{"compound": "HfZrO4", "space_group": "Pc", "system": "Ag on Hf's site, polar orthorhombic phase, Hf and Zr in alternate (001) planes, charge -1", "method": "DFT (r2SCAN)", "remark": "such values missed their lab check, which had only other elements", "initial-state shift in Hf 4f core-electron binding energy (ΔCEBE) from its perfect-crystal value, for a single atom 3.7 Å from the defect center [eV]": -0.32}
{"compound": "monoclinic HfO2", "space_group": "P2_1/c", "system": "Al-Cu pair (Al_Hf–Cu_i), charge +2", "method": "DFT (r2SCAN)", "remark": "such values missed their lab check, which had only other elements", "initial-state shift in Hf 4f core-electron binding energy (ΔCEBE) from its perfect-crystal value, for a single atom 3.2 Å from the defect center [eV]": 0.37, "initial-state shift in Hf 4f core-electron binding energy (ΔCEBE) from its perfect-crystal value, for a single atom 3.3 Å from the defect center [eV]": 0.72, "initial-state shift in Hf 4f core-electron binding energy (ΔCEBE) from its perfect-crystal value, for a single atom 3.6 Å from the defect center [eV]": 0.58, "initial-state shift in Hf 4f core-electron binding energy (ΔCEBE) from its perfect-crystal value, for a single atom 3.9 Å from the defect center [eV]": 0.58, "initial-state shift in Hf 4f core-electron binding energy (ΔCEBE) from its perfect-crystal value, for a single atom 4.3 Å from the defect center [eV]": 0.26}